| Formula | Space group | System | Functional | Remark | Result |
|---|---|---|---|---|---|
| O vacancy near the interface of SiO2 on Si0.75Ge0.25(001) strained to Si | - | 2.0 Å into the amorphous SiO2 from interface 1, total charge 0, reaction: Si-Si + NH3 → Si-NH2 + H-Si | DFT-HSE06 | one path at one site in one model; an end point may not be fully relaxed; not checked against measurements | energy of the initial state relative to the neutral site alone and NH3 in the gas 0.18 eV |
| aqueous half-reaction [Sn(C6H4O2)(OH)4]²⁻ + 2 H⁺ + 2 e⁻ → [Sn(C6H4O2)(OH)2]²⁻ + 2 H2O | - | ligand, in any protonation state: catecholate | ωB97M-V/SMD//B3LYP-D4 with 12 explicit outer waters plus a DLPNO-CCSD(T) correction found without them | the method's mean absolute error on like measurements is 0.08 V | standard reduction potential vs SHE -0.27 V |
| thermal ALD of ZrSi2 on Si-terminated ZrSi2(021) (axes c < a < b) from ZrCpCl3, then SiH3N(CH3)2 | - | doses: 10 Pa for 2 s then 100 Pa for 10 s, with 5 s purges | a mean-field microkinetic model on rev-vdW-DF2 (worse than guessing on published processes) | this model missed its lab check; the model has no sink for the precursor's carbon, so any that stays limits growth; saturation is unsure, as dense layers rebuild the surface; no growth of ZrSi2, with solid Si3N4 favoured; that may be false, as this functional puts deposition too far uphill | net Si growth per cycle (100 °C) 0.00 atoms/nm²; net Zr growth per cycle (100 °C) 0.00 atoms/nm²; net Si growth per cycle (200 °C) 0.00 atoms/nm²; net Zr growth per cycle (200 °C) 0.00 atoms/nm²; net Si growth per cycle (300 °C) 0.00 atoms/nm²; net Zr growth per cycle (300 °C) 0.00 atoms/nm² |
| GaN(10-10), with one NH2 on each top Ga and one H on each top N | - | reaction N-H* + Ga(NMe2)3 → N-Ga(NMe2)2* + HNMe2 (first ligand exchange), 0.99 nm² cell | ωB97M-V//r²SCAN+rVV10 | not checked against measurements | adsorption energy before reaction (negative if bound) -1.37 eV; reaction energy (from the separated reactants to the separated products) 0.56 eV; reaction energy (from the separated reactants to the separated products, at the best site found) -1.25 eV; reaction energy (from the separated reactants to the adsorbed products, before desorption) -0.80 eV; desorption energy of the gaseous product 1.35 eV |
| AlGa3P4 | P-43m | La dopant on an Al site, an ordered alloy | DFT-r2SCAN | - | unpaired electrons (charge +1) 1; unpaired electrons (charge 0) 0.0 |
| a-In–Ga–Zn–O with cation ratio In:Ga:Zn = 3:2:1 | - | O atom (of a hydroxyl; neighbours Ga at 2.02 Å (which has 5 O), In at 2.17 Å (6 O), In at 2.21 Å (6 O); H at 0.994 Å; 0.99 Å from the defect) at interstitial H (charge +1; as a hydroxyl; nearest metals Ga at 2.4 Å, Ga at 2.6 Å, Ga at 2.6 Å, In at 2.6 Å and In at 2.9 Å) | r²SCAN ΔSCF | a learned potential made the glass; without the cell's charged background, about 0.2 eV higher per unit of positive charge | core-level O 1s binding-energy shift (relative to its element's mean in the defect-free film) 1.85 eV |
| an N vacancy near the interface of HfO2 on GaN(0001) | - | 4.1 Å into the GaN from interface 1, the Ga face, (0001), of GaN against HfO2, total charge +2, reaction: H in the N vacancy → the vacancy + H on a nearby anion | DFT-r2SCAN | one path at one site in one model; only H's modes are counted; not checked against measurements | zero-point correction to the forward barrier (with hydrogen) 0.000 eV; zero-point correction to the forward barrier (with deuterium) 0.000 eV; zero-point correction to the reverse barrier (with hydrogen) -0.160 eV; zero-point correction to the reverse barrier (with deuterium) -0.113 eV; zero-point correction to the reaction energy (with hydrogen) 0.159 eV; zero-point correction to the reaction energy (with deuterium) 0.113 eV |
| free-standing La2O3 (0001) thin film of 4 cation layers (hexagonal, P-3m1) | - | indexed on a 3.9 × 3.9 × 6.1 Å cell, 2×2 cell, with 3 HCl taken up on each face per 53 Å² cell | r²SCAN+rVV10 | not checked against measurements; the film left that phase as it relaxed, and what it became depends on the search; the phase may yet survive in DFT; sensitive to the arrangement of H | effective coordination number in cation layer 1 (counted from the face with the higher vacuum level) 6.8; effective coordination number in cation layer 2 (counted from the face with the higher vacuum level) 6.3; effective coordination number in cation layer 3 (counted from the face with the higher vacuum level) 6.2; effective coordination number in cation layer 4 (counted from the face with the higher vacuum level) 6.9 |
| reaction Si2H6* → 2 SiH3* on Si-terminated tetragonal WSi2(112) precovered with 4.8 CH3 per nm² | - | 1.24 nm² cell | rev-vdW-DF2 | not checked against measurements | reaction energy (each species adsorbed separately) -0.07 eV |
| HfS2 (P-3m1) with 4.17% V substitution for Hf (6.2×10²⁰ cm⁻³) | - | bulk layered crystal, periodic array of neutral dopants, at the undoped r2SCAN+rVV10 lattice, no spin-orbit coupling | r²SCAN on r²SCAN+rVV10 geometries | not checked against measurements | calculated mean energy of the minority-spin impurity band in the gap (above the valence band edge) 1.27 eV; calculated bottom of the minority-spin impurity band in the gap (above the valence band edge) 1.17 eV; calculated top of the minority-spin impurity band in the gap (above the valence band edge) 1.30 eV; filling of the minority-spin impurity band in the gap 0.0 %; share on V of the minority-spin impurity band in the gap 67 %; share on V's neighbors of the minority-spin impurity band in the gap 7 % |
| gallium zinc oxide (amorphous, 5 Ga per 1 Zn) | - | O atom (bonded to 2 Ga and 1 Zn; 3.43 Å from the defect) at an O vacancy holding one H (charge +1; as H on metal; the missing O was bonded to 3 Ga; nearest metals Ga at 1.6 Å, Ga at 1.9 Å, Ga at 2.3 Å, Ga at 3.2 Å and Ga at 3.6 Å) | LAK on r²SCAN geometries | such values missed their lab check; a learned potential made the glass; includes a lasting rearrangement of the glass | quadrupole coupling C_Q of ¹⁷O 4.38 MHz |
| B-niobium(V) oxide | - | Pt dopant on a Nb site | DFT-HSE06 | spin-orbit coupling matters here, and is left out; less sure for a partly filled d or f shell; a charge may not be stable; the host's gap is unsure | transition level above valence band (+2/+1) 0.88 eV; transition level below conduction band (+2/+1) 3.21 eV; transition level above valence band (+1/0) 0.88 eV; transition level below conduction band (+1/0) 3.20 eV |
| polar orthorhombic (Pca21) HfO2 with Pr on 18.8% of the cation sites and compensating vacancies on 4.69% of the O sites | - | stress-free, one quasi-random Hf26Pr6O61 cell | DFT (LDA) | not checked against measurements; the polar phase is strongly distorted | lattice constant a 5.218 Å; lattice constant b 5.079 Å; lattice constant c 5.122 Å |
| HfO2:S in the polar Pca21 orthorhombic phase, 6.25% anion-site substitution | - | stress-free, Hf32O60S4 cell, lowest unconstrained path found for polarization reversal in 32 formula units | HSE06 on r²SCAN+rVV10 geometries | not checked against measurements | switching barrier 30.8 meV per formula unit |
| second transition state in the aqueous cleavage of the Si-H bond of SiH2(GeH3)-H (a cluster model of SiGe) by OH⁻ with N(CH3)4⁺ | - | 3 further explicit waters, etchant at 1 mol/L, its parts already together, associative path; at this point: Si-H breaks | ωB97M-V/SMD//B3LYP-D4 | - | Si-H Wiberg bond order (bond to the leaving group) 0.13; intrinsic atomic orbital charge on the central Si 0.86 e; intrinsic atomic orbital charge on the leaving H -0.55 e |
| bare (10-10)-oriented β-Si3N4 surface | - | C atom (bonded to 3 H and C; C-C 1.52 Å) of intact adsorbed ZnEt2, coverage 0.76 per nm² | HSE06 ΔSCF on r²SCAN+rVV10 geometries | not checked against measurements; at best metastable, as a reacted form is lower | core-level C 1s binding-energy shift (relative to C bonded to 3 H and C in gaseous ZnEt2) -0.40 eV |
| alpha-aluminum oxide | - | pair made of a C dopant on an Al site and a La dopant on an Al site, charge +2, spin 1/2, about C1 symmetry, nucleus: Al with 6 O at 1.84 to 1.97 Å, 3.75 Å from the atom with the most spin | r²SCAN on HSE06 geometries | the isotropic part lacks core polarization | isotropic ²⁷Al hyperfine coupling a 12.0 MHz; axial ²⁷Al hyperfine coupling b (A∥ = a + 2b) 4.46 MHz |
| NO on NH-terminated θ-TaN(0001), a complete NH layer occupying the next N sites | - | coverage 1.12 per nm², intact | vdW-DF2 | an idealized termination; a bond of the surface opens | shortest bond from adsorbate N to surface N 1.36 Å |
| niobium trialuminide (NbAl3) | I4/mmm | vacancy-mediated migration of Be, on Al's site, paired with a vacancy of Al | PBEsol on r²SCAN geometries | not checked against measurements; activation energies built on it missed their lab check | migration barrier (within the (001) plane) 1.19 eV; upper bound on the migration barrier (in all three dimensions) 1.19 eV; top of the highest hop in which the guest moves (above the lowest guest-vacancy pair) 1.19 eV |
| HCl attack on a Sc(OH)F(H2O)-OSc(OH)2(H2O) cluster representing Sc2O3 with Sc–O bond rupture in aqueous medium | - | 3 further explicit waters, etchant at 1 mol/L, its parts already together, a path on which the metal first binds the new group | ωB97M-V/SMD//B3LYP-D4 | this method missed its lab check; the metal has fewer neighbors than in many solids, so may react far more easily than its film; the metal may hold too few waters; ωB97M-V's barriers on metals are below measured ones; forms with a further bridge, which can be much lower, were left out | continuum solvation part of the Gibbs energy barrier at 25 °C -22.1 kJ/mol; zero-point part of the Gibbs energy barrier at 25 °C -0.3 kJ/mol; thermal enthalpy part of the Gibbs energy barrier at 25 °C -5.2 kJ/mol; entropic (-TΔS) part of the Gibbs energy barrier at 25 °C 10.7 kJ/mol |
| α-quartz SiO2(10-10) with a vicinal silanol density of 7.6 nm⁻² | - | etch step (*O)2SiF2 + HF(g) + NH3(g) → (*O)SiF3 + *OH + NH3(g) (HF breaking the Si-O back bond, with NH3 as the proton's relay; once the site has reacted with 1 HF), 1.31 nm² cell | HSE06-D3(BJ)//r²SCAN+rVV10 with a ωB97M-V cluster correction | not checked against measurements; a proton is already shared or passed in the adsorbed state | co-adsorption energy of both molecules before reaction (negative if bound) -1.57 eV |
| (2×1) Ge(100) with Cl on every dimer atom, one each, after 3.1 nm⁻² of the Cl is displaced by F | - | removal of one surface atom as GeF2(g), 1.28 nm² cell | HSE06//r²SCAN+rVV10 | not checked against measurements; an upper bound | removal energy (at the easiest site found, with any ligands taken from the surface) 3.06 eV |
| H_i in a-Ga-Zn-O (Ga:Zn = 1:1) | - | mean over sites | r²SCAN + transition-state theory | a learned potential made the glass; not checked against measurements | log10 of the lowest-barrier hop's rate per second (charge +1, the proton moves to another O, at 100 °C) 4.8 |
| monoclinic hafnia | - | pair made of a Ba dopant on a Hf site and a F dopant on an O site, on the O site with 3 Hf neighbours at a mean 2.08 Å, net spin 1 μB at charge -2 and 0 μB at charge -3 | DD-r²SCAN | it has rearranged away from the named sites; one charge is never the lowest (negative U) | transition level above valence band (-2/-3) 6.09 eV; transition level below conduction band (-2/-3) 0.49 eV |